Calculated properties

orthorhombic ScTa6Nb2 [No. 71] was studied in r2SCAN-L (remark: doubtful: it includes the strain energy of another functional's geometry), where its energy of mixing from ScNb8 and ScTa8 in the I4/mmm structure equals 5.325 meV/atom.